[r²SCAN] TiCuGeSi in P4/nmm: resistivity from phonons at 300 K (in the basal plane) = 22.51 μΩ cm, resistivity from phonons at 300 K (along c) = 34.99 μΩ cm, electron-phonon coupling constant λ = 0.496, electrons' mean free path at 300 K = 5.726 nm
[r2SCAN-L] Zr2CuSb3 in P-4m2 (remark: doubtful: it includes the strain energy of another functional's geometry): energy of formation = -0.49 eV per atom
[GFN1-xTB (tight binding)] Ga3AlN4 in I-42m, under uniaxial strain of -3% in the [001] direction: volume = 12.6 Å³ per atom
[r²SCAN] ScGa3Al4N8 in P3m1: volume = 11.3 Å³ per atom
[r²SCAN] BaYAuTe3 in P2_1/m: calculated band gap = 0.61 eV
[GGA-PBEsol] Hf2Nb2N3 in Imm2, cell parameters taken from Hf2W2N3: electron-phonon coupling constant λ = 0.540, electrons' mean free path at 300 K = 4.543 nm
[PET-MAD-S 1.6 (machine-learned potential)] Al4GeHfO10 in Amm2, at 10 GPa: volume = 10.0 Å³ per atom
[HSE06+D3] HfS3 in P2_1/m, +4.5% [010] uniaxial strain, lateral dimensions fixed: lowest optical phonon at the zone centre (negative if imaginary) = 67.84 cm⁻¹
[OFR2] LuInB2O6 in R-3: calculated band gap = 3.87 eV
[HSEsol] Ag2AuAsSe4 in I-4: volume = 25.1 Å³ per atom
[LDA] C54 TiSi2, under biaxial strain of -3.6% in the (001) plane: density of states within about 0.2 eV of the Fermi level = 0.371 states/eV per atom, energy relative to the unstrained cell = 44.00 meV/atom, mean in-plane stress, positive in tension = -15.85 GPa
[rev-vdW-DF2] YLuF2Cl4 in C2: energy of formation = -3.05 eV per atom
[rVV10] Lu2N in R-3m, cell parameters taken from Y2N: density of states within about 0.2 eV of the Fermi level = 0.847 states/eV per atom
[r²SCAN] ScTlGeBr6 in P312 (remark: doubtful): mean electron mass = 3.07 electron masses
[GGA-PBEsol] Ba4N2HBr in R-3m, under biaxial strain of +0.75% in the (0001) plane: volume = 25.8 Å³ per atom
[GGA-PBEsol] NbTiZnIn in P4mm, cell parameters taken from HfTiZnIn: resistivity at 300 K = 26.2 μΩ cm